Simulation summary

With HSE06, we obtain for the Sc<sub>Ti</sub> defect (next to 4 Co, 4 Mo and 6 Ti) in Ti<sub>4</sub>MoCo<sub>3</sub> in P4/mmm (1 of 16 replaced) a DOS near E<sub>F</sub> (about ±0.4 eV) of 0.634 states/eV per atom.

With AM05, we obtain for the I<sub>Cl</sub> defect (1-fold site) in potassium hexachloroniobate(IV) in P4/mnc (1 of 24 replaced) a DOS near E<sub>F</sub> (about ±0.4 eV) of 0.806 states/eV per atom.

Calculations on the neutral V<sub>Rh</sub> defect in RhAl<sub>3</sub> in P4<sub>2</sub>/mnm (supercell of 32 atoms) with LDA yield a DOS near E<sub>F</sub> (about ±0.4 eV) of 0.244 states/eV per atom.

Calculations on Ga<sub>2</sub>Mg<sub>5</sub>Bi in I4/mmm with BEEF-vdW (remark: doubtful) yield a DOS near E<sub>F</sub> (about ±0.4 eV) of 0.355 states/eV per atom and a GaBi<sub>3</sub>–GaMg<sub>3</sub> mixing energy (Pm-3m endmembers as reference) of -26.95 meV per atom.